First-principles data

At the SG4 level, B2AsSb (R3m) shows an elastic constant C33 of 291.7 GPa, an elastic constant C44 of 90.09 GPa, a Poisson's ratio (Hill average) of 0.180, a Vickers hardness (empirical estimate) of 15.09 GPa, a longitudinal speed of sound in a polycrystal of 6.645 km/s and a transverse speed of sound in a polycrystal of 4.153 km/s. According to GGA-PBEsol, Ba2HfO4 (I4/mmm, No. 139) has an elastic constant C33 of 207.4 GPa, an elastic constant C44 of 45.61 GPa, a Poisson's ratio (Hill average) of 0.282, a longitudinal speed of sound in a polycrystal of 5.239 km/s, a transverse speed of sound in a polycrystal of 2.885 km/s and an elastic Debye temperature of 377.7 K. According to r2SCAN meta-GGA, MnP2W (P63/mmc, No. 194) (remark: doubtful) has an elastic constant C33 of 299.8 GPa, an elastic constant C44 of 176.7 GPa, an orbital moment of the most magnetic element of 0.074 μB, a Poisson's ratio (Hill average) of 0.195, a longitudinal speed of sound in a polycrystal of 5.910 km/s and a transverse speed of sound in a polycrystal of 3.637 km/s. At the r2SCAN meta-GGA level, YTi3N4 (P63/mmc) (on the lattice of YHf3N4) shows an elastic constant C33 of 312.9 GPa, an elastic constant C44 of 92.04 GPa, a Poisson's ratio (Hill average) of 0.179, a longitudinal speed of sound in a polycrystal of 7.312 km/s, a transverse speed of sound in a polycrystal of 4.573 km/s and an elastic Debye temperature of 650.9 K.